Simulation summary

[a mean-field microkinetic model on optB88-vdW//rev-vdW-DF2 (worse than guessing on published processes)] thermal ALD of NiSi2 on Si-terminated NiSi2(111) using NiCl2(TMEDA) followed by SiH4, doses: 10 Pa for 2 s then 100 Pa for 10 s, with 5 s purges, tmeda: tetramethylethylenediamine (remark: this model missed its lab check; growth from the precursor alone may be false; the model has no sink for the precursor's carbon, so any that stays limits growth; some by-products' volatility is assumed; saturation is unsure, as dense layers rebuild the surface; no growth of NiSi2; that may be false, as this functional puts deposition too far uphill): net number of Ni atoms deposited per unit area per cycle at 100 °C = 0.00 atoms/nm², net number of Si atoms deposited per unit area per cycle at 100 °C = 0.00 atoms/nm², net number of Ni atoms deposited per unit area per cycle at 200 °C = 0.063 atoms/nm², net number of Si atoms deposited per unit area per cycle at 200 °C = 0.031 atoms/nm²
[a mean-field microkinetic model on r2SCAN+rVV10//rev-vdW-DF2 (worse than guessing on published processes)] thermal ALD of NiSi on Ni/Si-terminated NiSi(111) from NiCl2, then Si2Cl6, then H2, doses: 10 Pa for 2 s then 100 Pa for 10 s then 100 Pa for 10 s, with 5 s purges (remark: this model missed its lab check; growth from the precursor alone may be false; no growth of NiSi, with solid NiCl2 favoured; that may be false, as this functional puts deposition too far uphill; not yet steady): net number of Ni atoms deposited per unit area per cycle at 100 °C = 0.15 atoms/nm², net number of Si atoms deposited per unit area per cycle at 100 °C = 0.00 atoms/nm²
[a mean-field microkinetic model on rev-vdW-DF2 (worse than guessing on published processes)] thermal ALD of Ni2Si on Ni-terminated δ-Ni2Si(100) (axes b < a < c) from Ni(EtCp)2, then Si3H8, doses: 10 Pa for 2 s then 100 Pa for 10 s, with 5 s purges (remark: this model missed its lab check; growth from the precursor alone may be false; the model has no sink for the precursor's carbon, so any that stays limits growth; saturation is unsure, as dense layers rebuild the surface; unlimited, CVD-like growth from an endless supply of gas, off the film's composition, with solid C favoured): net number of Ni atoms deposited per unit area per cycle at 200 °C = 0.21 atoms/nm², net number of Si atoms deposited per unit area per cycle at 200 °C = 0.42 atoms/nm²